Computed values

At the PBE0-D3(BJ)//ωB97X-D3(BJ) level, the gas-phase dissociative electron attachment e⁻ + Pt(CO)2 → Pt(CO)⁻ + CO (remark: not checked against measurements) shows a thermochemical threshold at 0 K of 1.05 eV. At the unimolecular rate theory on CCSD(T)//PBE0-D3(BJ) level, gaseous Al(CH3)F2 (10 Pa in 100 Pa of N2) (remark: the same calculation in ωB97M-V missed its lab check on main-group rates) shows a log₁₀ k_uni,tot (s⁻¹), upper bound for one-step decomposition at T = 100 °C of -31.9, a log₁₀ k_uni,tot (s⁻¹), upper bound for one-step decomposition at T = 200 °C of -21.5, a log₁₀ k_uni,tot (s⁻¹), upper bound for one-step decomposition at T = 300 °C of -14.9, a log₁₀ k_uni,tot (s⁻¹), upper bound for one-step decomposition at T = 400 °C of -10.3 and a temperature at which the maximum estimate of the total one-step unimolecular dissociation rate reaches 0.01 s⁻¹ of 755 °C. According to DFT (r2SCAN), an In atom (bonded to 6 O; to 5 O without the defect; 3.56 Å from the defect) at an O vacancy holding one H (charge -1; as H on metal; the missing O was bonded to 3 In; nearest metals In at 1.9 Å, In at 2.2 Å, In at 2.4 Å, In at 2.5 Å and Ga at 3.6 Å) in amorphous In-Ga-Zn oxide (In:Ga:Zn = 5:1:6) (remark: such values missed their lab check, which had only other elements; a learned potential made the glass; it may ionize in a larger cell; metals trap two of the electrons, and in HSE06 such forms are almost never as stable as charge +1; includes a lasting rearrangement of the glass) has a QCC C_Q for In-115 of -124 MHz and a η (EFG) of 0.89. At the harmonic transition-state theory on rev-vdW-DF2 level, the reaction Ti(CH3CH(CH2)CH3)Cl3* → Ti(CH3C(CH2)CH3)Cl3* + H* on Al-terminated γ-TiAl(110) (remark: this method missed its lab check on barriers; further bonds break past the saddle) shows a log₁₀ of the forward rate constant k_f (s⁻¹) at 200 °C of 6.4, a log₁₀ of the forward rate constant k_f (s⁻¹) at 300 °C of 7.6, a log₁₀ of the forward rate constant k_f (s⁻¹) at 400 °C of 8.4 and a log10 of the reverse reaction rate per site in s⁻¹ at unit coverages and 300 °C of 8.3. According to DFT (r2SCAN), interstitial hydrogen in 2H-molybdenum disulfide [P6_3/mmc] (2H polytype, at the measured lattice, charge -1, Cs symmetry, local vibrational mode: the highest of 3, mainly a stretch of S-H) (remark: rough, as the stretch pulls hard on its neighbours) has a harmonic frequency shift on replacing the defect's hydrogen with deuterium of -514.8 cm⁻¹, a H/D wavenumber ratio in the harmonic approximation on deuteration of the defect of 1.398 and a harmonic frequency shift Δω for ³⁴S substituting for one ³²S at a distance of 1.43 Å from the defect's hydrogen of -1.2 cm⁻¹. At the r²SCAN+rVV10 level, a vacant O site near the interface of orthorhombic-phase Hf0.5Zr0.5O2(100) on amorphous SiO2 (5.0 Å into the amorphous SiO2 from interface 1, total charge 0, reaction: Si-Si + H2O → Si-OH + H-Si) (remark: one path at one site in one model; may include a change elsewhere in the stack; the products have a lower arrangement; not checked against measurements) shows a ΔE_FS vs. neutral site + H2O(g) of -1.87 eV. According to detailed balance with unit sticking on optB88-vdW//rev-vdW-DF2, SiClI3* on Ni/Si-terminated NiSi(111) (remark: the same calculation in rev-vdW-DF2 missed its lab check on binding energies) has a log₁₀ of the desorption rate coefficient in s⁻¹ at 200 °C of 8.8, a log₁₀ of the desorption rate coefficient in s⁻¹ at 300 °C of 10.2 and a log₁₀ of the desorption rate coefficient in s⁻¹ at 400 °C of 11.1. At the r²SCAN+rVV10 level, a rhombohedral-stacked WS2 bilayer in the AbA BcB configuration (0.5 GPa pressure applied perpendicular to the layers, first letter is the lowest site, anion sites in capitals) (remark: not checked against measurements) shows an interlayer spacing d (between the facing atomic planes) of 3.071 angstrom, a potential step ΔV (upper minus lower vacuum) of -61.1 mV, an interlayer shear mode of rigid layers of 18.1 cm⁻¹, a rigid-layer LBM frequency of 31.9 cm⁻¹, a K-point splitting of the top two valence bands of 69 meV and a site-averaged interlayer electrostatic potential difference φ_upper − φ_lower of -60.4 mV. According to B2GP-PLYP-D3(BJ)//ωB97X-D3(BJ), the ClF4⁺ + F + 2e⁻ channel in electron ionization of gaseous ClF5 (remark: not checked against measurements) has a thermochemical threshold at 0 K of 12.78 eV. According to HSE06 on r²SCAN geometries, an O atom (bonded to 2 In and 2 Ga; 3.40 Å from the defect) at an O vacancy holding one H (charge -1; as H on metal; the missing O was bonded to 1 In and 3 Ga; nearest metals In at 2.0 Å, Ga at 2.1 Å, Ga at 2.2 Å, Ga at 2.4 Å and Ga at 3.2 Å) in amorphous indium-gallium oxide (1:2 In:Ga) (remark: such values missed their lab check; a learned potential made the glass; metals trap two of the electrons, and in HSE06 such forms are almost never as stable as charge +1) has a ¹⁷O quadrupolar coupling constant C_Q of 4.13 MHz. According to RPBE//rev-vdW-DF2, the reaction MoO(OH)Cl* → MoOCl* + OH* on Mo/N-terminated β-Mo2N(001) has an energy barrier for the surface reaction from the adsorbed initial state of 0.53 eV. At the RPBE//rev-vdW-DF2 level, C5H4Et adsorbed on Ru(10-11) (slab cell with a surface area of 0.93 nm²) (remark: not checked against measurements) shows an adsorbate formation energy averaged over the layer, 1.1 nm⁻², with chemical potentials set by CH4(g) and H2(g) of 7.09 eV, an adsorbate formation energy averaged over the layer, 2.2 nm⁻², with chemical potentials set by CH4(g) and H2(g) of 7.41 eV and an adsorbate formation energy averaged over the layer, 3.2 nm⁻², with chemical potentials set by CH4(g) and H2(g) of 8.05 eV. According to ωB97M-V//ωB97X-D3(BJ), the gas-phase dissociation ZrCl3(NEtMe)⁻ → ZrCl2(NEtMe)⁻ + Cl (remark: not checked against measurements) has a 0 K dissociation energy of 5.30 eV. According to r²SCAN+rVV10, CH2F2 on hydroxylated α-cristobalite SiO2(101) with 4.9 Q3 silanols per nm² (non-dissociative adsorption, θ = 0.61 nm⁻²) has a Bader charge on the adsorbate (net, positive for electron loss) of 0.00 e and a vacuum energy level shift on adsorption of -0.01 eV. At the hybrid DFT (HSE06) level, aluminum at a substitutional site adjacent to gallium at a substitutional site in diamond cubic silicon (most stable configuration of each charge state) shows a (0/-1) charge transition level above the VBM of 0.50 eV, a rate of change with pressure of E_T − E_V for the (0/-1) level of -11 meV/GPa and a pressure coefficient of E_C − ε(0/-1) of -6 meV/GPa. According to r²SCAN+rVV10 on rev-vdW-DF2 geometries, an ordered monolayer of the carboxylic acid C5H10O2 (R-COOH → RCOO* + ½ H2, R = butyl) on bare Cu(111) (3.64 molecules per nm², 1 per cell) (remark: not checked against measurements) has a grafting energy per molecule from the vapour onto the ungrafted surface (favourable when negative) of -1.10 eV and a surface work function prior to functionalisation of 4.95 eV. According to DFT (PBEsol), wurtzite Al0.75Sc0.25N alloyed with Ga at 8.33% of the cation sites ((0001) epitaxial film, biaxial strain of -3%, alloy modelled by one Al32Sc12Ga4N48 SQS, spatially uniform P reversal passing through hexagonal BN-like layers) (remark: the same calculation in r2SCAN+rVV10 missed its lab check; real films switch at far lower fields) has an ideal coercive field from the steepest point of the switching energy profile, forward of 38.7 MV/cm and a theoretical intrinsic coercivity from the steepest slope of the polarization-reversal path, backward of 38.7 MV/cm. At the r²SCAN ΔSCF on r²SCAN+rVV10 geometries level, a Ga atom (in C2H6Ga; bonded to 2 C, and to 4 Mo of the surface) of the adsorbed product of the step GaMe3 → GaMe2* + Me* on clean Mo(110) (surface coverage 0.89 nm⁻²) (remark: not checked against measurements; the product may have lower forms) shows a core-level Ga 2p3/2 binding-energy shift (relative to Ga bonded to 3 C in gaseous GaMe3, after adding the adsorbate-free surface's work function) of -2.48 eV, an initial-state part of the Ga 2p3/2 shift (relative to Ga bonded to 3 C in gaseous GaMe3, after adding the adsorbate-free surface's work function) of 0.89 eV and a final-state (screening) part of the Ga 2p3/2 shift (relative to Ga bonded to 3 C in gaseous GaMe3, after adding the adsorbate-free surface's work function) of -3.37 eV. At the transition-state theory on r²SCAN+rVV10 (no better than guessing on published processes) level, the initial uptake of methoxo(methyl)bis(methylcyclopentadienyl)hafnium after the inhibitor 3-hexyne (100 Pa; a layer with a one-molecule gap in each cell wherever it stays) on bare W(110) vs. amorphous Si3N4 (4.3 nm⁻² NH2, 4.3 nm⁻² NH) (P_prec = 10 Pa) (remark: this method missed its lab check on sticking probabilities; first steps on ideal surfaces, not a film's selectivity; one patch of a glass that a learned potential made; the slab has a lower form; this approach missed its lab check on selectivity; uptake on W(110) is rough) shows a decadic logarithm of the uptake rate ratio r(W(110))/r(Si3N4) at 150 °C of 0.9, a decadic logarithm of the uptake rate ratio r(W(110))/r(Si3N4) at 250 °C of 0.9 and a decadic logarithm of the uptake rate ratio r(W(110))/r(Si3N4) at 350 °C of 0.9. At the RPBE//r²SCAN+rVV10 level, the reaction Ga* + WCl6(g) → [1 W in Ga's place, with 3 Cl adsorbed]* + GaCl3(g) at a top Ga atom (originally bonded to 3 O) on Ga2O3(010) (β phase, bare surface) (1.37 nm² slab cell) (remark: not checked against measurements; the surface is metastable, as it has a lower form) shows a ΔE_conv of -5.80 eV. According to DFT (r2SCAN), an In atom (bonded to 5 O and 1 H; to 6 O without the defect; 1.96 Å from the defect) at an O vacancy holding two H (charge 0; as two H on metals; the missing O was bonded to 3 In and 1 Ga; nearest metals Ga at 1.9 Å, In at 2.2 Å, In at 2.3 Å, In at 2.5 Å and In at 3.4 Å) in amorphous indium-gallium oxide (2:1 In:Ga) (remark: such values missed their lab check, which had only other elements; a learned potential made the glass) has a QCC C_Q for In-115 of -216 MHz and a η (EFG) of 0.63. According to r²SCAN ΔSCF, the nearest metal to an H on metal at an O vacancy holding two H (charge 0) in amorphous InGaZnO4 cooled from the melt at 3 K/ps (remark: not checked against measurements; a learned potential made the glass; some sites include a lasting rearrangement of the glass) has a mean shift in Ga 2p core-electron binding energy (ΔCEBE) across 5 sites where the atom is gallium, measured from that element's average in the defect-free film of -0.02 eV, a ΔE_B(Ga 2p) relative to the Ga average in the defect-free film (minimum of 5 Ga sites) of -0.21 eV, a XPS binding-energy shift of Ga 2p from the gallium average in the defect-free film (highest value among 5 sites where the probed atom is Ga) of 0.22 eV, a 1-standard-deviation spread of the Ga 2p XPS chemical shift over the 5 sites at which that atom is gallium of 0.16 eV, a mean shift in In 3d core-electron binding energy (ΔCEBE) across 5 sites where the atom is indium, measured from that element's average in the defect-free film of -0.01 eV and a ΔE_B(In 3d) relative to the In average in the defect-free film (minimum of 5 In sites) of -0.33 eV. At the rev-vdW-DF2 level, SiHBr3 adspecies on the Si termination of C54 TiSi2(111) (remark: some starts fell apart, so it may be short-lived) shows an intramolecular Br–Si bond length of the adsorbed species of 2.22 angstrom and an intramolecular Si–H bond length of the adsorbed species of 1.48 angstrom. According to ωB97M-V/SMD//B3LYP-D4, the aqueous cleavage of the Zn-O bond of Zn(OH)(H2O)2-OIn(OH)2(H2O) (a cluster model of an oxide of In, Ga, Zn or Sn, such as IGZO or ITO) by H2O2 (keeping its O-O bond) (3 additional explicit water molecules, 1 M etchant, pathway in which the metal first binds the incoming group) (remark: this method missed its lab check; the metal has fewer neighbors than in many solids, so may react far more easily than its film; the metal may hold too few waters; ωB97M-V's barriers on metals are below measured ones; forms with a further bridge, which can be much lower, were left out) has a gas-phase electronic contribution to ΔG‡ at 25 °C of 25.0 kJ mol⁻¹, an implicit solvation contribution to the free energy barrier at 25 °C of 9.1 kJ mol⁻¹, a zero-point correction to the Gibbs free energy barrier at 25 °C of -4.3 kJ mol⁻¹, a thermal enthalpy term in the activation free energy at 25 °C of -0.9 kJ mol⁻¹ and an entropy correction (-TΔS) to the Gibbs activation energy at 25 °C of 3.0 kJ mol⁻¹. According to ωB97M-V//ωB97X-D3(BJ), the gas-phase dissociative ionization e⁻ + MgCp2 → MgCp⁺ + Cp + 2 e⁻ (remark: not checked against measurements) has a thermochemical threshold at 0 K of 9.96 eV. According to LC-ωPBE-D3(BJ)/SMD//B3LYP-D4, the aqueous cleavage of the Si-N bond of Si(NH2)3-NHSiF3 (a cluster model of silicon nitride) by water (3 further explicit waters, in pure water, associative path) (remark: this method missed its lab check; the change with temperature is unreliable; probably overstates the barrier, as another protonated group would leave first; ωB97M-V's Si-N barriers are far below those from measured etch rates) has a log10 of the Eyring rate constant per bond (s⁻¹) in pure water at 80 °C of -2.2 and a log10 of the Eyring rate constant per bond (s⁻¹) in pure water at 160 °C of 0.4. According to DFT (PBEsol), interstitial B in 3C-SiC [F-43m] (in the lowest form on its migration path) (remark: not checked against measurements) has a trace of the relaxation volume tensor for q = +3, E_F at the VBM of 2.0 Å3 and a ΔV_rel (q = +3, E_F = E_C) of 0.1 Å3. At the DFT (r2SCAN) level, interstitial H next to interstitial O in diamond-cubic Ge [Fd-3m] (in its lowest form at each charge) shows a lowest diagonal component of the elastic dipole tensor in its principal axes, for charge state +1 and a Fermi level at the valence band edge (positive if it swells the crystal) of 4.4 eV, an intermediate principal value of the elastic dipole tensor (positive = expansive) for charge state +1, Fermi level at the VBM of 5.2 eV and a largest elastic dipole eigenvalue at charge +1, Fermi energy at the valence-band maximum (positive if the lattice expands) of 16.9 eV. According to optB86b-vdW on r²SCAN geometries, ruthenium incorporated on the carbon sublattice in niobium carbide (NbC) [Fm-3m] (remark: not checked against measurements) has a Ru impurity formation energy, referenced to bulk Ru and diamond of 4.87 eV. According to r²SCAN+rVV10, wurtzite AlN alloyed with Er at 4.17% of the cation sites (stress-free, Al46Er2N48 SQS supercell, one configuration) has a static dielectric constant perpendicular to c at fixed strain of 8.05 and an ε_33^S (static) of 9.55. According to DFT (PBEsol), Al substituting for Ru at the Σ3 (112)[1-10] symmetric tilt grain boundary in CsCl-type RuAl (one antisite atom per 0.87 nm²) (remark: not checked against measurements) has a Rice-Wang strengthening energy per antisite atom (positive = strengthening, negative = embrittling), antisite atom at its most stable site on either fracture surface of -1.62 eV. At the hybrid DFT (HSE06) level, an O vacancy in amorphous Ga-Zn oxide (Ga:Zn = 1:5) (mean over 7 sites with 1 Ga + 3 Zn around the O site) (remark: a learned potential made the glass; probably too shallow; leaves out levels buried in the valence band) shows an occupied KS defect level relative to the CBM, charge state 0 of -1.56 eV.